Simulation summary

compound & space group & method & shear modulus [GPa] & Young's modulus [GPa] \\
\hline
orthorhombic intermetallic CaRhZn₂ & Pnma, orthorhombic & r2SCAN meta-GGA & 24 & 63 \\
monoclinic TlNb₁₂Te₁₆ (thallium niobium telluride) & Cm, monoclinic & r²SCAN+rVV10 & 41 & 102 \\